Calculated properties

Within LDA, a neutral In vacancy (next to 2 As and 2 P) in In4NP2As (Pmm2) (32-atom cell) is found to have a DOS within ~0.4 eV of E_F of 0.276 states/eV per atom. the (010) orthorhombic CaMg5Pt6 surface (Cmmm, no. 65) (film thickness 12.7 Å) was studied in PET-MAD-S 1.6 (machine-learned potential), where its surface energy σ equals 1.47 J/m^2. The (110) surface of CuSnBiTe3 (P21/m) (7.7 Å film) was studied in BEEF-vdW, where its ionization potential equals 4.81 eV. Within r²SCAN, the (10-11) surface of YbHg2 (P6/mmm) (10.6 Å film) is found to have a surface energy σ of 0.71 J/m^2. Within r2SCAN-L, tetragonal RuCo2Al3 (P4/mmm, no. 123) is found to have a calculated band-gap energy of 0.00 eV. Within r2SCAN+SOC, rhombohedral CdZn4Se2Te3 (R3m, no. 160) is found to have a hole effective mass (harmonic mean over directions) of 0.225 m_e. Within r2SCAN+SOC, the (100) tetragonal La5SiTe4 surface (I4/m, no. 87) (film thickness 10.0 Å) (remark: doubtful: it includes the strain energy of another functional's geometry) is found to have a surface energy σ of 0.80 J/m^2. Within r2SCAN+SOC, GdCu2Ge2 (I4/mmm) is found to have a calculated band-gap energy of 0.00 eV. the (110) tetragonal TiMoC surface (I41md, no. 109) (film thickness 6.0 Å) was studied in r²SCAN, where its average nearest-neighbor distance ⟨d_NN⟩ equals 2.028 Å, its separation of the film's two opposite outermost atomic planes equals 4.402 Å and its shortest interatomic distance equals 1.946 Å. Neutral interstitial nitrogen (N_i) in tetragonal In4NAs3 (P-4m2, no. 115) (32-atom host supercell, chemical potentials taken from the elemental phases) was studied in BEEF-vdW (remark: doubtful: it includes the strain energy of another functional's geometry), where its formation enthalpy equals 1.16 eV. Within SOGGA, substitutional lead on the gallium site (PbGa) in trigonal In5GaSe3S3 (P3m1, no. 156) (on 1 of 4 sublattice sites) (remark: doubtful: it includes the strain energy of another functional's geometry) is found to have a substitution energy of 1.41 eV. Within r²SCAN, Hf substituting for Ti (site 1 of 2) in NbTi3O8 (C2/m) (1 in 12) is found to have a cell length a of 9.354 Å, a b lattice parameter of 5.997 Å, a lattice parameter c of 4.671 Å, an average distance from the dopant site to its 6 nearest neighbors of 2.069 Å and a change in average atomic volume of 1.207 %. the (11-20) trigonal CoPdNi4 surface (P3m1, no. 156) (film thickness 5.1 Å) was studied in AM05, where its DOS within ~0.2 eV of E_F equals 1.670 states/eV per atom, its electron spin polarization in an energy window around E_F equals -82.23 % and its maximum local spin moment equals 1.924 μB. Within AM05+U, monoclinic Ti6O7 (C2/m, no. 12) is found to have a DOS within ~0.4 eV of E_F of 0.360 states/eV per atom. Within r2SCAN+rVV10, the (010) monoclinic Sr2FeTaO6 surface (P21/c, no. 14) (film thickness 5.6 Å) (remark: not the ground state) is found to have a maximum local spin moment of 3.777 μB. A neutral vacancy on the nitrogen sublattice (VN) in orthorhombic HfTi3N (Pmn21, no. 31) (simulation box of 30 atoms) was studied in r²SCAN, where its mean outward displacement of first-shell atoms from the defect site equals 0.015 Å and its largest displacement of a host atom equals 0.049 Å. Within HSE, the (010) orthorhombic SrAu2SnS4 surface (I222, no. 23) (film thickness 11.4 Å) is found to have an ionization potential of 5.98 eV. Within MACE-MPA-0 (machine-learned potential), hexagonal Mn3Fe (P63/mmc, no. 194) is found to have a heat of formation of -0.04 eV atom⁻¹. Within PET-OMAD-S (machine-learned potential), a neutral Zn-on-Pt antisite in BaPtZn (P63/mmc) (36-atom cell, from the pure elements) is found to have a formation enthalpy of 1.31 eV. the (111) cubic dicesium uranium hexabromide surface (Fm-3m, no. 225) (film thickness 12.7 Å) was studied in GGA-PBEsol (remark: doubtful), where its DOS within ~0.2 eV of E_F equals 1.121 states/eV per atom and its electron spin polarization in an energy window around E_F equals 100 %. Within EAM (force field), the (100) tetragonal Ta2Ni3 surface (P4/nmm, no. 129) (film thickness 9.4 Å) is found to have a surface energy σ of 2.18 J/m^2. A neutral carbon-on-germanium antisite (CGe) (1-fold site) in monoclinic Ge3SiC4 (Pm, no. 6) (32-atom host supercell, chemical potentials taken from the elemental phases) was studied in SOGGA (remark: doubtful: it includes the strain energy of another functional's geometry), where its formation enthalpy equals 1.64 eV. the (10-10) rhombohedral Cs2InBiI6 surface (R-3, no. 148) (film thickness 7.7 Å) was studied in r2SCAN+D3(BJ), where its electron affinity equals 3.93 eV. the (110) cubic HgTl surface (Pm-3m, no. 221) (film thickness 13.3 Å) was studied in LDA (VWN) (remark: doubtful: it includes the strain energy of another functional's geometry), where its surface energy σ equals 0.38 J/m^2.